- Cr at the (21-31) twin boundary in hcp Ru, one solute atom per 0.93 nm²: DFT-PBEsol (remark: the same calculation in r2SCAN missed its lab check) minimum segregation energy over all sites, relative to a substitutional site in bulk Ru (negative if bound) -0.41 eV